Simulation summary

Q: What does r²SCAN give for In1 Sb1 Sr2 Te5 in Cmc2₁?
A: The r2SCAN gap without the coupling is 0.93 eV.

Q: What does r²SCAN give for Ga3 Mg2 Pd4 in C2/m?
A: The volume is 15.6 Å³/atom.

Task: estimate the r²SCAN result for B6 Si1 in R-3m.
Answer: magnetisation 0.099 T and spin polarisation at Fermi level 18 %

Task: estimate the r²SCAN+rVV10 result for Ag1 Sb4 in P2₁/c.
Answer: mean Bader basin volume (Ag) 21.6 Å³ and mean Bader basin volume (Sb) 31.3 Å³

Q: What does r²SCAN give for Ti2CuAu in P4mm?
A: The nearest neighbours (Ti–Cu) is 2.63 Å, the nearest neighbours (Cu–Au) is 2.72 Å and the nearest neighbours (Ti–Au) is 2.73 Å.

Q: What does r²SCAN+U give for YbCrO3 in Pnma?
A: The electron density of states mass is 45 m_e, the effective density of conduction states at 300 K is 7.6e+21 per cm³, the distance to the next conduction band of its spin is 0.00 eV, the hole mass is 4.0 m_e, the hole density of states mass is 5.4 m_e and the effective density of valence states at 300 K is 3.2e+20 per cm³.

Task: estimate the r²SCAN result for Ag1 Cd1 O4 V1 in Pnma.
Answer: electron density of states mass 0.92 m_e, effective density of conduction states at 300 K 2.2e+19 per cm³, distance to the next conduction band 0.37 eV, hole mass 3.2 m_e, hole density of states mass 8.0 m_e and effective density of valence states at 300 K 5.7e+20 per cm³

Q: What does r²SCAN give for Cu2 Ni3 Zn4 in C2/m (remark: metallic, and in good metals electrons carry most of the heat)?
A: The bulk over shear modulus is 3.09, the longitudinal sound speed is 5.07 km/s, the transverse sound speed is 2.41 km/s, the mean sound speed is 2.71 km/s, the Debye temperature is 355 K and the minimum lattice thermal conductivity is 1.1 W/(m K).